DFT results

compound	symmetry	case	functional	remark	result	lab value
CoNiSi4	C2/m, No. 12	(001)-oriented surface, 19.2 Å thick film	LDA	-	E_vac − EF 5.27 eV	-
SnPbPt2S3Se5	-	freestanding sheet	HSE03	doubtful: it includes the strain energy of another functional's geometry	alloy formation energy referenced to the corresponding Sn2Pt2S3Se5 and Pb2Pt2S3Se5 sheets 3.201 meV/atom	-
ScFeGe	P31m	neutral Ge vacancy (next to 6 Fe and 3 Sc), 27-atom cell	PBE	-	density of electronic states g(E) within roughly 0.4 eV on either side of the Fermi level 0.882 states/eV per atom; spin polarization around the Fermi energy -38.44 %; net μ_spin per cell 16.59 μB; largest on-site spin moment 2.082 μB	-
GaGeTe	-	sheet	MS2	-	ionization potential (IP) 5.22 eV	-
zinc-blende ZnS	F-43m, No. 216	N substitutional on S, substitution level 1/16	r²SCAN	-	theoretical largest eigenvalue gap in the neighborhood of the Fermi level 2.572 eV; theoretical ε(lowest unoccupied) − ε(highest occupied) 0.000 eV	undoped ZnS (zincblende, F-43m): band gap 3.54 eV (300 K, direct)
TaTiHf4Nb2Si8	Cmmm, No. 65	-	PBEsol	doubtful: the cell and its end members may not have kept one structure	ΔE_mix vs. Pmmm TiHf2NbSi4 and Pmmm TaHf2NbSi4 -1.134 meV/atom	-
GeSi2N4	Pm, No. 6	neutral vacancy on the Ge sublattice (site 1 of 2), pure-element reservoirs, 28-atom supercell	PBEsol	doubtful: it includes the strain energy of another functional's geometry	energy of formation 9.45 eV	-
Pt2SSe3	P2/m	sheet, 1 layer	rev-vdW-DF2	-	E_f -0.35 eV per atom	-
InGaNAs	P3m1	(11-20) surface, 5.6 Å film	PBEsol	-	electron affinity χ 4.70 eV	-
Al6P2As3Sb	Cm	-	PBEsol+D3	-	E_f -0.40 eV per atom	-
HfTaTiVSi8	Cm, No. 8	-	PET-MAD-S 1.6 (machine-learned potential)	-	E_f -0.42 eV per atom	-
ordered GaSe0.5S0.5	P3m1, No. 156	Br substitutional on S (site 1 of 2), substitution level 1/8	PBE+D3(BJ)	-	ΔE_sub 1.12 eV	-